Crystal  Space group  Case  Functional  Remark  Result
chalcopyrite lithium thioindate  -  -  PBEsol  -  bulk modulus 39 GPa
Sc2AlP3  P-6m2  -  PBE  doubtful: it includes the strain energy of another functional's geometry  formation energy -1.00 eV/atom
Mn3SnN  R-3m  +2.4% biaxial strain in the (0001) plane, other dimensions held  optB88-vdW  -  calculated band-gap energy 0.00 eV
B20 cobalt monosilicide  P2₁3  -  r²SCAN  -  V/N 10.5 Å3/atom